According to MACE-MPA-0 (machine-learned potential), Li4Mn4PAs3 (Amm2) has a formation enthalpy of -0.54 eV atom⁻¹.
In experiments on MnSiO3 (rhodonite, P-1), the formation enthalpy is -1320.9 kJ/mol (298.15 K). At the MS2 level, MnSiO3 (R-3) (remark: doubtful: it includes the strain energy of another functional's geometry) shows a formation enthalpy of -2.36 eV atom⁻¹.
At the PBEsol level, a two-dimensional crystal of GeSe2 shows a formation enthalpy of -0.15 eV atom⁻¹.
At the PBE level, Sr2TiZrO6 (P4/mmm) shows a formation enthalpy of -3.20 eV atom⁻¹.
According to PET-MAD-S 1.6 (machine-learned potential), TiGe2 (I4/mmm) has a formation enthalpy of -0.20 eV atom⁻¹.
At the PBE level, AlBiO4 (P-42_1m) (remark: doubtful: it includes the strain energy of another functional's geometry) shows a formation enthalpy of -1.52 eV atom⁻¹.
At the PBE+U level, Gd3Y3Fe23 (R3m) shows a formation enthalpy of -0.03 eV atom⁻¹.
At the LAK level, La3BiAl2O9 (P4/mmm) (remark: doubtful: it includes the strain energy of another functional's geometry) shows a formation enthalpy of -2.89 eV atom⁻¹.
At the PBEsol level, Mg3Zn2S5 (I4/mmm) shows a formation enthalpy of -1.11 eV atom⁻¹.
At the PBEsol level, ScTaP2 (P3m1) shows a formation enthalpy of -1.14 eV atom⁻¹.
According to PET-MAD-S 1.6 (machine-learned potential), ScGaAl2N4 (P3m1) has a formation enthalpy of -1.41 eV atom⁻¹.
At the LDA level, MoRuNi2 (Pmmm) (remark: doubtful: it includes the strain energy of another functional's geometry) shows a formation enthalpy of 0.03 eV atom⁻¹.
At the PBEsol level, In5SbAs4 (I-4m2) shows a formation enthalpy of -0.16 eV atom⁻¹.
According to PBEsol+D3, AgAlSeS (I2_12_12_1) (remark: doubtful: it includes the strain energy of another functional's geometry) has a formation enthalpy of -0.68 eV atom⁻¹.
According to optB86b-vdW, BaAl2PbO6 (R32) (remark: doubtful: it includes the strain energy of another functional's geometry) has a formation enthalpy of -2.44 eV atom⁻¹.
At the PET-OMAD-S (machine-learned potential) level, MgSiSb2 (Pna2_1) shows a formation enthalpy of -0.02 eV atom⁻¹.
At the r²SCAN level, VNbC2 (P-6m2) shows a formation enthalpy of -0.48 eV atom⁻¹.
At the WC level, La2MnCoPb2 (P-4m2) (remark: doubtful: it includes the strain energy of another functional's geometry) shows a formation enthalpy of -0.13 eV atom⁻¹.
According to PBEsol, Rb6AuCuO2 (P-6m2) has a formation enthalpy of -0.50 eV atom⁻¹.
At the MACE-MPA-0 (machine-learned potential) level, Pt2NCl (P-4m2) shows a formation enthalpy of 0.30 eV atom⁻¹.
At the PBEsol level, Ru2GeSi (P4/mmm) (remark: doubtful: it includes the strain energy of another functional's geometry) shows a formation enthalpy of -0.47 eV atom⁻¹.
According to MACE-MPA-0 (machine-learned potential), SnPb3S4 (Pm-3m) has a formation enthalpy of -0.50 eV atom⁻¹.
At the LDA level, PbCdSSe (P3m1) (remark: doubtful: it includes the strain energy of another functional's geometry) shows a formation enthalpy of -0.42 eV atom⁻¹.
At the PBE level, CdZn2SeTe2 (P3m1) shows a formation enthalpy of -0.49 eV atom⁻¹.